With ωB97X-D3(BJ), we obtain for the transition state of the gas-phase ligand exchange Cu(iPr-amd) + SiH(CH3)3 → CuH + Si(CH3)3(N(C(CH3)(NCH(CH3)2))(CH(CH3)2)) (singlet path; iPr-amd: N,N'-diisopropylacetamidinate) a breaking Cu–N bond length of 1.90 Å, a Mayer bond order of the breaking Cu–N bond of 0.57, a breaking Si–H bond length of 1.84 Å, a Mayer bond order of the breaking Si–H bond of 0.36, a bond-forming Cu···H distance of 1.55 Å and a MBO(Cu···H) for the bond being formed of 0.55.

With r²SCAN+rVV10 + harmonic transition-state theory on rescaled r²SCAN geometries and vibrations, we obtain for interstitial N (Nᵢ) diffusion in Ti [P6₃/mmc] (along the fastest axis, parallel to the (001) plane, NH₃ and H₂ partial pressures of 1 bar each, dilute-solution approximation, compound formation neglected) (remark: the same calculation in r2SCAN missed its lab check on diffusivities; beyond the dilute limit, so only a formal value) a log₁₀ of the permeability Φ (atoms m⁻¹ s⁻¹) at 100 °C of 40.5, a log₁₀ of the permeability Φ (atoms m⁻¹ s⁻¹) at 400 °C of 33.3 and a log₁₀ of the permeability Φ (atoms m⁻¹ s⁻¹) at 800 °C of 30.2.

Calculations on diffusion of Al along the (11-24)[1-100] symmetric tilt GB in hcp Ru with r2SCAN (remark: this method missed its lab check) yield an energy barrier for migration along [1-100] of the pair formed by Al on a Ru site and a Ru vacancy of 1.64 eV, an energy barrier for migration along [22-4-3] of the pair formed by Al on a Ru site and a Ru vacancy of 1.65 eV, an E_m^[1-100] (Al interstitial/interstitialcy) of 2.33 eV and an E_m^[22-4-3] (Al interstitial/interstitialcy) of 1.97 eV.

With rev-vdW-DF2//r²SCAN+rVV10, we obtain for the etch step HBr(g) → Br (on 1 Hf) + H (on 1 O), with the surface's Hf-F and Hf-F formed, and O-Hf and Hf-F parted (HBr splitting its H-Br bond, starting over Hf and O) on HfO₂(-111) (monoclinic, fluorinated surface, 18.3 F/nm²) (1.31 nm² surface cell) (remark: not checked against measurements; a higher saddle may lie on the way; the saddle covers only a later part of the step; the saddle covers only part of the step; the surface is metastable, as it has a lower form) a reverse barrier of -0.01 eV.